DFT results

MnFe2Pt2Ni5 (P4/mmm, tetragonal) by PBEsol -> cell length a 2.607 angstrom, cell length c 17.44 angstrom
Be2SnSiAs4 (I-4, tetragonal) by r²SCAN -> cell length a 5.475 angstrom, cell length c 10.97 angstrom
V4Co5Sb5 (I-4), Zr substituting for V, 1 in 8 by r²SCAN -> cell length a 9.096 angstrom, cell length c 5.788 angstrom, doped-site bond distance d_avg, averaged over the 4 nearest neighbours 2.560 angstrom, lattice volume change on a per-atom basis 2.279 %
SnGe7 (Pm, monoclinic) by r²SCAN -> cell length a 7.088 angstrom, unit cell dimension b 4.086 angstrom, cell length c 13.43 angstrom, β (conventional cell) 90.01 degrees
Ba2LaRuO6 (P-1), Sr substituting for Ba, 1 in 6 by r²SCAN (remark: not the ground state) -> cell length a 5.989 angstrom, unit cell dimension b 6.006 angstrom, cell length c 6.048 angstrom, doped-site bond distance d_avg, averaged over the 12 nearest neighbours 3.005 angstrom, lattice volume change on a per-atom basis -1.000 %
Nb4O5 (P42/nmc, tetragonal), N dopant on an O site (NO) (site 1 of 2), 5% N doping by r²SCAN -> cell length a 6.656 angstrom, cell length c 4.807 angstrom, doped-site bond distance d_avg, averaged over the 4 nearest neighbours 2.133 angstrom, lattice volume change on a per-atom basis -0.231 %
rhombohedral graphite (C) (R-3m) by r²SCAN+rVV10 -> cell length a 2.455 angstrom, cell length c 10.06 angstrom [experimental value: a = 2.461, c = 10.064 Å (β graphite)]
WMoAl10 (P312), Cd substituting for Al (site 1 of 5), 1 in 30 by r²SCAN -> cell length a 4.894 angstrom, cell length c 8.840 angstrom, doped-site bond distance d_avg, averaged over the 12 nearest neighbours 2.827 angstrom, lattice volume change on a per-atom basis 1.260 %